Simulation summary

a-GaZnO (Ga:Zn = 2:1), Ga atom (bonded to 4 O at 1.79 to 1.88 Å) (the lower in coupling of 2 such), defect-free, quenched sample 4 by LAK on r²SCAN geometries (remark: such values missed their lab check; a learned potential made the glass) => nuclear quadrupole coupling constant C_Q of ⁷¹Ga -19.7 MHz
a-InGaO (In:Ga = 3:1), Ga atom (neighbours O at 1.82, 1.85 and 1.86 Å; H at 1.56 Å; nearest metal Ga at 3.01 Å; 1.56 Å from the defect) at an O vacancy holding two H (charge +2; as one H on metal and a hydroxyl; the missing O was bonded to 2 In and 2 Ga; nearest metals Ga at 1.8 Å, In at 2.4 Å, Ga at 2.4 Å, In at 2.4 Å and Ga at 3.4 Å) by r²SCAN (remark: such values missed their lab check; a learned potential made the glass) => nuclear quadrupole coupling constant C_Q of ⁷¹Ga 16.8 MHz, asymmetry parameter of the nuclear quadrupole interaction 0.85
amorphous oxide with a metal composition of In:Ga:Zn = 1:4:1, Ga atom (neighbours O at 1.83, 1.88 and 1.96 Å; H at 1.54 Å; nearest metal Ga at 2.81 Å; 1.54 Å from the defect) at interstitial H (charge -1; as H on metal; nearest metals Ga at 1.5 Å, Ga at 2.6 Å, Ga at 2.6 Å, In at 2.9 Å and Zn at 3.2 Å) by LAK on r²SCAN geometries (remark: such values missed their lab check; a learned potential made the glass; usually not the lowest form at this charge; includes a lasting rearrangement of the glass; the sign means little, as η is near 1) => nuclear quadrupole coupling constant C_Q of ⁷¹Ga 31.3 MHz, asymmetry parameter of the nuclear quadrupole interaction 0.93
amorphous In-Ga oxide (In:Ga = 1:5), Ga atom (bonded to 4 O at 1.83 to 1.86 Å) (the 3rd highest in coupling of 3 such), defect-free, quenched sample 3 by LAK on r²SCAN geometries (remark: such values missed their lab check; a learned potential made the glass) => nuclear quadrupole coupling constant C_Q of ⁷¹Ga 8.2 MHz
a-GaZnO (Ga:Zn = 5:1), Ga atom (bonded to 5 O at 1.89 to 2.09 Å), defect-free, quenched sample 8 by r²SCAN with semicore states (remark: such values missed their lab check; a learned potential made the glass) => nuclear quadrupole coupling constant C_Q of ⁷¹Ga -7.7 MHz
amorphous Ga2O3, Ga atom (bonded to 6 O; to 5 O without the defect; 3.22 Å from the defect) at interstitial H (charge -1; as H on metal; nearest metals Ga at 1.5 Å, Ga at 2.5 Å, Ga at 2.8 Å, Ga at 3.2 Å and Ga at 3.4 Å) by LAK on r²SCAN geometries (remark: such values missed their lab check; a learned potential made the glass; usually not the lowest form at this charge) => nuclear quadrupole coupling constant C_Q of ⁷¹Ga 6.9 MHz
a-InGaO (In:Ga = 1:2), Ga atom (bonded to 4 O; 3.91 Å from the defect) at an O vacancy holding one H (charge +1; as H on metal; the missing O was bonded to 1 In and 2 Ga; nearest metals Ga at 1.9 Å, In at 2.2 Å, Ga at 2.3 Å, Ga at 3.1 Å and Ga at 3.7 Å) by r²SCAN (remark: such values missed their lab check; a learned potential made the glass) => nuclear quadrupole coupling constant C_Q of ⁷¹Ga 10.1 MHz, asymmetry parameter of the nuclear quadrupole interaction 0.31
amorphous oxide with a metal composition of In:Ga:Zn = 2:3:1, Ga atom (bonded to 4 O at 1.82 to 1.87 Å), defect-free, quenched sample 8 by r²SCAN with semicore states (remark: such values missed their lab check; a learned potential made the glass) => nuclear quadrupole coupling constant C_Q of ⁷¹Ga 18.6 MHz